At the r2SCAN level, chalcopyrite beryllium silicon nitride shows a mean electron effective mass of 0.36 electron masses.

At the r2SCAN+U level, the (110) surface of BaSrNi4V4O16 (space group I-4c2) shows a surface energy of 1.09 J/m².

At the r2SCAN level, TiLiB<sub>3</sub> (space group R-3m, no. 166) shows a density of 2.96 g/cm³, an energy above competing phases of 2 meV/atom, a cohesive energy of 5.73 eV/atom and a states at Fermi level of 0.10 per eV per atom.

At the r2SCAN level, SnAlTi<sub>3</sub>B<sub>3</sub> (space group P-6m2, no. 187) shows a mean surface energy of the equilibrium shape of 1.31 J/m², a share of the equilibrium shape on its main form of face of 58 %, a flatness of the equilibrium shape of 2.69, an elongation of the equilibrium shape of 1, a sphericity of the equilibrium shape of 0.77 and a formation energy of a 5 nm particle of -0.571 eV per atom.

According to r2SCAN+rVV10, Os2SbP7 (space group P1) has a formation energy of -0.11 eV per atom.

At the r2SCAN level, a (001)-oriented AlZr<sub>2</sub>Sc surface (space group I4/mmm, no. 139) shows a surface energy of 1.49 J/m².

At the r2SCAN level, PaLiO<sub>3</sub> (space group R-3c, no. 167) shows a formation energy of -3.37 eV per atom.

At the r2SCAN+rVV10 level, a (100)-oriented Y<sub>2</sub>C<sub>2</sub>Te surface (space group C2/m, no. 12) shows a surface energy of 0.88 J/m².

At the r2SCAN level, lead(II) fluoride (PbF<sub>2</sub>) (space group P4<sub>2</sub>/mnm, no. 136) shows a hole self-trapping energy of 1.02 eV and a depth of the self-trapped hole's level of 2.67 eV.

According to PBEsol, WB<sub>6</sub>O<sub>12</sub> (space group R-3, no. 148) has a formation energy of -2.33 eV per atom.

According to a learned potential, on slabs that it relaxed and DFT didn't, Y<sub>4</sub>Te<sub>5</sub> (space group I4/m, no. 87) (face: (0 0 1)) has a mean surface energy of the equilibrium shape, from slabs that a learned potential relaxed and DFT didn't of 0.57 J/m², a share of the equilibrium shape on its main form of face, from slabs that a learned potential relaxed and DFT didn't of 59 %, a flatness of the equilibrium shape, from slabs that a learned potential relaxed and DFT didn't of 1.13, an elongation of the equilibrium shape, from slabs that a learned potential relaxed and DFT didn't of 1, a sphericity of the equilibrium shape, from slabs that a learned potential relaxed and DFT didn't of 0.83 and a share of the equilibrium shape on {001}, from slabs that a learned potential relaxed and DFT didn't of 34 %.

According to r2SCAN, a (210)-oriented A15 PtV<sub>3</sub> surface (space group Pm-3n, no. 223) has a surface energy of 2.71 J/m².